Simulation summary

Within r2SCAN with HSE06 band edges, a magnesium dopant on a lithium site (MgLi) in Li$_2$PdO$_2$ (Immm, #71) (remark: further charges may be stable) is found to have a transition level above valence band (+1/0) of 2.12 eV and a transition level below conduction band (+1/0) of 1.08 eV.